transition-state theory on optB88-vdW//r2SCAN+rVV10 run on amorphous Si₃N₄ film surface with NH₂ and NH site densities of 4.3 and 4.3 nm⁻², respectively, reaction [CHO2]* + Ru(EtCp)2 → EtCp* + [CHO2]Ru(EtCp) (Ru(EtCp)2 = bis(ethylcyclopentadienyl)ruthenium) at a full inhibitor layer of HCOOH (bound by HCOOH + NH2* → CHO2* + NH3; 4.3 per nm²), less one molecule per cell,, 1.16 nm² cell, gas at 10 Pa (remark: not checked against measurements; a higher saddle may lie on the way; crowded by its periodic images; from a constrained structure, not a true saddle; its edge-sharing tetrahedra may be unusually reactive; one patch of a glass that a learned potential made; the slab has a lower form; with estimated vibrations) finished: log10 of net reaction events per site per second at 150 °C, disregarding competing reactions = -36.1, log10 of net reaction events per site per second at 250 °C, disregarding competing reactions = -29.3, log10 of net reaction events per site per second at 350 °C, disregarding competing reactions = -24.8